Calculated properties

At the r2SCAN+rVV10//rev-vdW-DF2 level, the reaction Ru(C2H5)Cp(CO)2* + H* → RuCp(CO)2* + C2H6* on Ru(0001) (remark: this method puts whole depositions too far uphill) shows a reaction energy (each species adsorbed separately) of -0.84 eV. At the optB88-vdW//rev-vdW-DF2 level, the reaction Mo(CH2CHCH2)Cp(CO)2* + O* → Mo(cyclo[CCHCHCHCH])(CH2CHCH2)(CO)2* + OH* on Mo(321) (remark: this method puts whole depositions too far uphill) shows a reaction energy (each species adsorbed separately) of -0.06 eV. According to RPBE//rev-vdW-DF2, decomposition of surface-bound Rh(cyclo-CCHCHCHCH)(C2H4)2 to adsorbed Rh(C2H4)2 and adsorbed cyclo-CCHCHCHCH on rhodium (211) (remark: this method puts whole depositions too far uphill; a pose with a barely broken bond is lower) has a reaction energy (each species adsorbed separately) of -0.04 eV. At the r2SCAN+rVV10//rev-vdW-DF2 level, CH3CH* dissociation to CH3C* + H* on Ni-terminated δ-Ni2Si(100) (cell axes ordered b < a < c) (remark: not checked against measurements) shows a reaction energy (each species adsorbed separately) of 0.05 eV. According to rev-vdW-DF2, cleavage of hydrogen from surface-bound SiH3F, with SiH2F and H both staying adsorbed, on CoSi2(111) terminated by silicon (remark: not checked against measurements) has a reaction energy (each species adsorbed separately) of -0.99 eV. At the optB88-vdW//rev-vdW-DF2 level, AlHCl(ads) → AlCl(ads) + H(ads) on Al-terminated θ-phase CuAl2(001) (remark: this method puts whole depositions too far uphill) shows a reaction energy (each species adsorbed separately) of 0.38 eV. According to rev-vdW-DF2//r2SCAN+rVV10, the reaction [CH3O3S]* + MoO2Cl2 → Cl* + [CH3O3S]MoO2Cl at a full inhibitor layer of methanesulfonic acid (bound by MeSO3H + OH* → CH3SO3* + H2O; 3.4 per nm²) on amorphous SiO2 with 4.1 OH per nm² (1.45 nm² cell) (remark: not checked against measurements; one patch of a glass that a learned potential made; the slab has a lower form) has a reaction energy (from the separated reactants to the adsorbed products) of 0.15 eV and a reaction energy (from the separated reactants to the separated products) of 0.64 eV. At the RPBE//rev-vdW-DF2 level, H* + SiF* → Si* + HF* on W(110) (remark: not checked against measurements) shows a reaction energy (each species adsorbed separately) of 1.97 eV. At the HSE06-D3(BJ)//r2SCAN+rVV10 level, the reaction O-H* + MoCl5 → O-MoCl4* + HCl on a-HfO2 (6.7 OH/nm²) (1.19 nm² periodic slab model) (remark: not checked against measurements; one patch of a glass that a learned potential made; other bonds change too) shows a reaction energy (from the separated reactants to the adsorbed products) of -2.58 eV, a reaction energy (from the separated reactants to the separated products) of -1.96 eV and a desorption energy of the gaseous product of 0.62 eV. At the r2SCAN+rVV10//rev-vdW-DF2 level, the dissociation of adsorbed PH into adsorbed H and P on Si-terminated NiSi2(111) (remark: not checked against measurements) shows a reaction energy (each species adsorbed separately) of -0.55 eV. At the optB88-vdW//rev-vdW-DF2 level, hydrogen loss from adsorbed SiH2N(CH3)2 (SiH2N(CH3)2* → SiHN(CH3)2* + H*) on the Si/Ti-terminated C54-TiSi2(131) slab with bulk axes a < b < c (remark: not checked against measurements) shows a reaction energy (each species adsorbed separately) of 0.01 eV. According to optB88-vdW//r2SCAN+rVV10, the reaction Ru(EtCp)* + H2 → RuH* + EtCpH on hydroxylated monoclinic ZrO2(-111), with 4.5 bridging OH per nm², carrying the product of O-H* + Ru(EtCp)2 → O-Ru(EtCp)* + EtCpH (1.33 nm² cell) (remark: not checked against measurements; the precursor's own reaction is doubtful) has a reaction energy (from the separated reactants to the adsorbed products) of -0.11 eV, a reaction energy (from the separated reactants to the separated products) of 2.65 eV and a desorption energy of the gaseous product of 2.76 eV.